With DFT (r2SCAN), we obtain for CdCrBO4 (Ccc2) a net magnetic moment of 0.43 μB per atom.